{"formula": "amorphous Si3N4 with 4.3 NH2 and 4.3 NH per nm²", "case": "etch step (*N)2(*NH)Si(OH) + H2O(g) → (*N)2Si(OH)2···*NH2 (H2O adding across the Si-N back bond (to *NH), with a neighbouring group of the surface as the proton's relay), at the Si that starts bonded to O at 1.64, N at 1.71, N at 1.79 and N at 1.86 Å, 1.16 nm² cell", "xc": "r²SCAN+rVV10", "remark": "one patch of a glass that a learned potential made; one site of one small amorphous model; the surface is metastable, as it has a lower form", "position of the slab's highest filled level prior to reaction, with the vacuum level set to zero [eV]": -4.70, "lowest unoccupied level of the slab relative to the vacuum level before reaction [eV]": -0.88}
{"formula": "α-cristobalite SiO2(101) slab with 4.9 single Si–OH groups per square nanometer of surface", "case": "reaction O-SiMe2Cl* + NH3 → O-SiMe2(NH2)* + HCl (co-reactant's ligand exchange; following O-H* + SiMe2Cl2 → O-SiMe2Cl* + HCl; the grafted Si is bonded to one O of the surface), periodic cell with a 1.63 nm² cross section", "xc": "r²SCAN+rVV10", "ε_HOMO of the starting slab relative to the vacuum level [eV]": -7.80, "slab LUMO energy relative to vacuum before the reaction step [eV]": -1.27, "position of the slab's highest filled level on the vacuum scale following the reaction and release of any volatile product [eV]": -6.88, "slab LUMO energy relative to vacuum after the reaction step (any gaseous product removed) [eV]": -1.17}
{"formula": "hydroxylated α-Al2O3(0001) surface bearing 15.3 bridging OH per nm²", "case": "reaction O-H* + SnMe(NMe2)3 → O-SnMe(NMe2)2* + HNMe2 (first ligand exchange), periodic cell with a 1.37 nm² cross section", "xc": "r²SCAN+rVV10", "ε_HOMO of the starting slab relative to the vacuum level [eV]": -5.57, "slab LUMO energy relative to vacuum before the reaction step [eV]": -0.60, "Δμz per cell at the TS relative to the surface before reaction (z along the outward normal) [e Å]": -0.17}
{"formula": "clean monoclinic HfO2(-111)", "case": "reaction AlCl3 → AlCl2* + Cl* (dissociative adsorption), periodic cell with a 1.31 nm² cross section", "xc": "r²SCAN+rVV10", "ε_HOMO of the starting slab relative to the vacuum level [eV]": -6.86, "slab LUMO energy relative to vacuum before the reaction step [eV]": -2.34, "dipole change Δp along the outward normal, adsorbed products vs. surface before the step [e Å]": -0.40}
{"formula": "bare Si(100)-p(2×2) with buckled dimers", "case": "reaction SiH3(NiPr2) → SiH3* + NiPr2* (dissociative adsorption), periodic cell with a 1.18 nm² cross section", "xc": "r²SCAN+rVV10", "remark": "its k-points omit Γ, so the gap may be too wide", "ε_HOMO of the starting slab relative to the vacuum level [eV]": -5.35, "slab LUMO energy relative to vacuum before the reaction step [eV]": -4.90}